Simulation summary

[PBEsol+SOC] La2Sn intermetallic (space group P6_3/mmc), with the lattice vectors of La2Pb: near-Fermi-level density of states (DOS, window half-width ≈ 0.2 eV) = 1.787 states/eV per atom
[r2SCAN meta-GGA] ReMoS4, sheet, +0.8% uniaxial strain in its plane, at right angles to a shortest lattice vector: near-Fermi-level density of states (DOS, window half-width ≈ 0.2 eV) = 0.465 states/eV per atom
[GGA-PBEsol] CoAs (space group P63/mmc): near-Fermi-level density of states (DOS, window half-width ≈ 0.2 eV) = 0.623 states/eV per atom, mean Fermi speed = 4.869 10⁵ m/s, Hill-averaged shear modulus G_H = 83.56 GPa, isotropic Young's modulus in the Voigt–Reuss–Hill (VRH) scheme = 217.9 GPa, energy relative to the Pnma phase = 38.39 meV/atom, ν (Hill average) = 0.304
[PW91] HFeSe2 (space group Pnnm), ε_biax = +0.8% in the (001) plane: near-Fermi-level density of states (DOS, window half-width ≈ 0.2 eV) = 0.416 states/eV per atom, electron spin polarization in an energy window around E_F = -12.56 %, largest local spin magnetic moment μ_spin = 0.863 Bohr magnetons
[GGA-PBEsol] Ag4CaPSb (space group R3m): near-Fermi-level density of states (DOS, window half-width ≈ 0.2 eV) = 0.156 states/eV per atom
[r2SCAN meta-GGA] tetragonal WSi2, +1% strain applied along the [001] axis: near-Fermi-level density of states (DOS, window half-width ≈ 0.2 eV) = 0.072 states/eV per atom
[TPSS] ZrTiN2 (zirconium titanium nitride) (space group R-3m), -3.6% strain applied along the [11-20] axis: near-Fermi-level density of states (DOS, window half-width ≈ 0.2 eV) = 0.385 states/eV per atom
[GGA-PBEsol] CoCu intermetallic (space group P6_3/mmc): near-Fermi-level density of states (DOS, window half-width ≈ 0.2 eV) = 0.986 states/eV per atom, mean Fermi speed = 3.263 10⁵ m/s, electron spin polarization in an energy window around E_F = -64.86 %, largest local spin magnetic moment μ_spin = 1.505 Bohr magnetons